We ran r²SCAN+rVV10 on MnSeTe4Zn4 (space group I-4) and found that its field gradient Vzz (Zn) is -0.74 ×10²¹ V/m², its field gradient's asymmetry (Zn) is 0.40, its quadrupole coupling size (Zn) is 2.20 MHz, its highest NQR line (Zn) is 0.640 MHz, its field gradient Vzz (Mn) is -0.127 ×10²¹ V/m² and its field gradient's asymmetry (Mn) is 0.00.

When RbCdAsCl6 (space group P312) is calculated with r²SCAN+rVV10, the field gradient Vzz (Rb) is -2.41 ×10²¹ V/m², the field gradient's asymmetry (Rb) is 0.00, the quadrupole coupling size (Rb) is 7.79 MHz, the highest NQR line (Rb) is 3.90 MHz, the field gradient Vzz (Cd) is 1.00 ×10²¹ V/m² and the field gradient's asymmetry (Cd) is 0.00.

When AlNO8SiY4 (space group P21/c) is calculated with r²SCAN, the field gradient Vzz (Al) is 2.05 ×10²¹ V/m², the field gradient's asymmetry (Al) is 0.57, the quadrupole coupling size (Al) is 7.25 MHz, the highest NQR line (Al) is 2.06 MHz, the field gradient Vzz (Si) is 2.51 ×10²¹ V/m² and the field gradient's asymmetry (Si) is 0.98.

We ran r²SCAN+rVV10 on C3H9Li2NO7S (space group P-1) and found that its field gradient Vzz (N) is 1.83 ×10²¹ V/m², its field gradient's asymmetry (N) is 0.22, its quadrupole coupling size (N) is 0.907 MHz, its highest NQR line (N) is 0.730 MHz, its field gradient Vzz (S) is -1.71 ×10²¹ V/m² and its field gradient's asymmetry (S) is 0.42.

When BaGa4O7 (space group C2/c) is calculated with r²SCAN, the field gradient Vzz (Ba) is 10.4 ×10²¹ V/m², the field gradient's asymmetry (Ba) is 0.55, the quadrupole coupling size (Ba) is 59.2 MHz and the highest NQR line (Ba) is 31.1 MHz.

When CuFeO5P (space group Pnma) is calculated with r²SCAN+U, the field gradient Vzz (Cu) is -13.8 ×10²¹ V/m², the field gradient's asymmetry (Cu) is 0.29, the quadrupole coupling size (Cu) is 73.5 MHz, the highest NQR line (Cu) is 37.2 MHz, the field gradient Vzz (Fe) is -3.69 ×10²¹ V/m² and the field gradient's asymmetry (Fe) is 0.72.

When AcAgMgTe3 (space group P21/m) is calculated with r²SCAN+rVV10, the field gradient Vzz (Ac) is -13.3 ×10²¹ V/m² and the field gradient's asymmetry (Ac) is 0.58.

We ran r²SCAN+rVV10 on AgCl8K3Tl4 (space group R-3m) and found that its field gradient Vzz (K) is 0.68 ×10²¹ V/m², its field gradient's asymmetry (K) is 0.78, its quadrupole coupling size (K) is 0.996 MHz, its highest NQR line (K) is 0.545 MHz, its field gradient Vzz (Ag) is -0.049 ×10²¹ V/m² and its field gradient's asymmetry (Ag) is 0.51.

We ran r²SCAN on CuF6Sr2 (space group Cmce) and found that its field gradient Vzz (Sr) is 1.35 ×10²¹ V/m², its field gradient's asymmetry (Sr) is 0.93, its quadrupole coupling size (Sr) is 9.97 MHz, its highest NQR line (Sr) is 1.54 MHz, its field gradient Vzz (Cu) is -12.4 ×10²¹ V/m² and its field gradient's asymmetry (Cu) is 0.03.

When AgGaNi2 (space group P4/mmm) is calculated with r²SCAN, the field gradient Vzz (Ni) is -4.31 ×10²¹ V/m², the field gradient's asymmetry (Ni) is 0.31, the quadrupole coupling size (Ni) is 16.9 MHz, the highest NQR line (Ni) is 8.58 MHz, the field gradient Vzz (Ag) is -6.03 ×10²¹ V/m² and the field gradient's asymmetry (Ag) is 0.00.

When LaZnGaAl2 (space group I-4m2) is calculated with r²SCAN, the field gradient Vzz (Al) is 0.48 ×10²¹ V/m², the field gradient's asymmetry (Al) is 0.23, the quadrupole coupling size (Al) is 1.69 MHz and the highest NQR line (Al) is 0.503 MHz.

We ran r²SCAN on HfRu2Y (space group P4/mmm) and found that its field gradient Vzz (Ru) is 1.93 ×10²¹ V/m², its field gradient's asymmetry (Ru) is 0.91, its quadrupole coupling size (Ru) is 21.5 MHz and its highest NQR line (Ru) is 5.76 MHz.

When FeVZn (space group I4mm) is calculated with r²SCAN, the field gradient Vzz (V) is -0.88 ×10²¹ V/m², the field gradient's asymmetry (V) is 0.00, the quadrupole coupling size (V) is 1.10 MHz, the highest NQR line (V) is 0.236 MHz, the field gradient Vzz (Fe) is -1.46 ×10²¹ V/m² and the field gradient's asymmetry (Fe) is 0.00.

We ran r²SCAN on AgIrY4 (space group F-43m) and found that its field gradient Vzz (Ag) is -2.59 ×10²¹ V/m² and its field gradient's asymmetry (Ag) is 0.00.

When rutile IrO2 is calculated with r²SCAN, the field gradient Vzz (O) is -9.27 ×10²¹ V/m², the field gradient's asymmetry (O) is 0.17, the quadrupole coupling size (O) is 5.74 MHz and the highest NQR line (O) is 1.71 MHz.

When ordered AgAlTe1.5S0.5 (space group C2) is calculated with r²SCAN+rVV10, the field gradient Vzz (S) is -5.23 ×10²¹ V/m², the field gradient's asymmetry (S) is 0.69, the quadrupole coupling size (S) is 8.77 MHz and the highest NQR line (S) is 4.72 MHz.

When Ag3Sr2 (space group Immm) is calculated with r²SCAN, the field gradient Vzz (Sr) is 2.33 ×10²¹ V/m², the field gradient's asymmetry (Sr) is 0.83, the quadrupole coupling size (Sr) is 17.2 MHz and the highest NQR line (Sr) is 2.70 MHz.

We ran r²SCAN+rVV10 on Ba4Cl2PSb (space group P2/m) and found that its field gradient Vzz (Sb) is 5.65 ×10²¹ V/m², its field gradient's asymmetry (Sb) is 0.27, its quadrupole coupling size (Sb) is 74.2 MHz, its highest NQR line (Sb) is 21.9 MHz, its field gradient Vzz (P) is 1.50 ×10²¹ V/m² and its field gradient's asymmetry (P) is 0.37.

When AlBiO3 (space group R-3c) is calculated with r²SCAN, the field gradient Vzz (Bi) is 22.9 ×10²¹ V/m², the field gradient's asymmetry (Bi) is 0.00, the quadrupole coupling size (Bi) is 233 MHz, the highest NQR line (Bi) is 38.9 MHz, the field gradient Vzz (Al) is 0.27 ×10²¹ V/m² and the field gradient's asymmetry (Al) is 0.00.

When I6O18TiTl2 (space group R-3) is calculated with r²SCAN, the field gradient Vzz (Tl) is 3.81 ×10²¹ V/m², the field gradient's asymmetry (Tl) is 0.00, the field gradient Vzz (Ti) is -0.32 ×10²¹ V/m², the field gradient's asymmetry (Ti) is 0.00, the quadrupole coupling size (Ti) is 1.88 MHz and the highest NQR line (Ti) is 0.403 MHz.

When Au2InAl3 (space group P-4m2) is calculated with r²SCAN, the field gradient Vzz (In) is -1.43 ×10²¹ V/m², the field gradient's asymmetry (In) is 0.00, the quadrupole coupling size (In) is 26.6 MHz and the highest NQR line (In) is 4.43 MHz.

We ran r²SCAN+rVV10 on GdS3Tl3 (space group P21/m) and found that its field gradient Vzz (Gd) is 3.02 ×10²¹ V/m², its field gradient's asymmetry (Gd) is 0.28, its quadrupole coupling size (Gd) is 92.9 MHz and its highest NQR line (Gd) is 47.0 MHz.

When Ag3Au12Zn (space group P4/mmm) is calculated with r²SCAN, the field gradient Vzz (Zn) is -0.44 ×10²¹ V/m², the field gradient's asymmetry (Zn) is 0.00, the quadrupole coupling size (Zn) is 1.30 MHz and the highest NQR line (Zn) is 0.389 MHz.

When Au3InGa2 (space group P21/m) is calculated with r²SCAN, the field gradient Vzz (In) is 6.88 ×10²¹ V/m², the field gradient's asymmetry (In) is 0.59, the quadrupole coupling size (In) is 128 MHz and the highest NQR line (In) is 20.8 MHz.

We ran r²SCAN on La2FeIn8 (space group P4/mmm) and found that its field gradient Vzz (La) is 0.33 ×10²¹ V/m², its field gradient's asymmetry (La) is 0.00, its quadrupole coupling size (La) is 1.65 MHz, its highest NQR line (La) is 0.354 MHz, its field gradient Vzz (Fe) is -0.60 ×10²¹ V/m² and its field gradient's asymmetry (Fe) is 0.00.

When AgCdCr4Se8 (space group F-43m) is calculated with r²SCAN, the field gradient Vzz (Ag) is 0.00 ×10²¹ V/m², the field gradient Vzz (Cd) is 0.00 ×10²¹ V/m², the field gradient Vzz (Cr) is -0.88 ×10²¹ V/m², the field gradient's asymmetry (Cr) is 0.00, the quadrupole coupling size (Cr) is 3.20 MHz and the highest NQR line (Cr) is 1.60 MHz.

When Cu6PdZn2 (space group C2/m) is calculated with r²SCAN, the field gradient Vzz (Pd) is -2.75 ×10²¹ V/m², the field gradient's asymmetry (Pd) is 0.43, the quadrupole coupling size (Pd) is 43.9 MHz, the highest NQR line (Pd) is 12.7 MHz, the field gradient Vzz (Zn) is 1.34 ×10²¹ V/m² and the field gradient's asymmetry (Zn) is 0.17.

When La3NiAl3Si2 (space group P-62m) is calculated with r²SCAN, the field gradient Vzz (Si) is -5.28 ×10²¹ V/m² and the field gradient's asymmetry (Si) is 0.00.

When BaCoF5 (space group C2/m) is calculated with r²SCAN+U, the field gradient Vzz (Ba) is -5.90 ×10²¹ V/m², the field gradient's asymmetry (Ba) is 0.53, the quadrupole coupling size (Ba) is 33.7 MHz, the highest NQR line (Ba) is 17.6 MHz, the field gradient Vzz (Co) is 14.4 ×10²¹ V/m² and the field gradient's asymmetry (Co) is 0.58.

When ordered Hf0.5Ti0.5P (space group P63mc) is calculated with r²SCAN, the field gradient Vzz (Hf) is -7.49 ×10²¹ V/m², the field gradient's asymmetry (Hf) is 0.00, the quadrupole coupling size (Hf) is 610 MHz, the highest NQR line (Hf) is 131 MHz, the field gradient Vzz (Ti) is -1.99 ×10²¹ V/m² and the field gradient's asymmetry (Ti) is 0.00.

When Ni5Rh4 (space group I4/mmm) is calculated with r²SCAN, the field gradient Vzz (Rh) is 0.59 ×10²¹ V/m² and the field gradient's asymmetry (Rh) is 0.05.

When GeRh2Sc (space group Cmcm) is calculated with r²SCAN, the field gradient Vzz (Ge) is 8.87 ×10²¹ V/m², the field gradient's asymmetry (Ge) is 0.33, the quadrupole coupling size (Ge) is 42.0 MHz and the highest NQR line (Ge) is 6.94 MHz.